Calculations on CoInSb [F-43m] with DFT-r2SCAN yield a volumetric mass density of 8.450 g/cm3, a mean NN distance of 2.662 Å, a unit-cell parameter a of 6.147 Å and a ⟨d⟩ from the In site to its 4 NNs of 2.662 Å.
With DFT-r2SCAN, we obtain for MoRuNi2 [C2/m] a volumetric mass density of 10.50 g/cm3, a mean NN distance of 2.564 Å and a mean bond length at the Mo site for 12-fold coordination of 2.601 Å.
As measured, CaO (halite, Fm-3m) has a density of 3.35 g/cm³ (calculated from molar volume). With DFT-r2SCAN, we obtain for B3 CaO a volumetric mass density of 2.601 g/cm3, a mean NN distance of 2.266 Å, a unit-cell parameter a of 5.232 Å and a ⟨d⟩ from the Ca site to its 4 NNs of 2.266 Å.
Calculations on InGaNSb [Pm] with DFT-PBEsol yield a volumetric mass density of 6.538 g/cm3, a mean NN distance of 2.212 Å, a unit-cell parameter a of 5.707 Å, a lattice constant b of 3.233 Å, a length of lattice vector c of 9.157 Å and an angle between the a and c axes of the conventional cell of 105.7 deg.